Simulation summary

According to r²SCAN, Cu₂PS₄ [I-42m] (under biaxial strain of +2.4% in the (001) plane) has an average volume per atom of 20 Å3/atom.